Calculated properties

| formula | method | energy of the quintet relative to the singlet [kJ/mol] | energy of the triplet relative to the singlet [kJ/mol] |
|---|---|---|---|
| gaseous RuI4 | ωB97M-V//PBE0-D3(BJ) | 41.6 | 31.2 |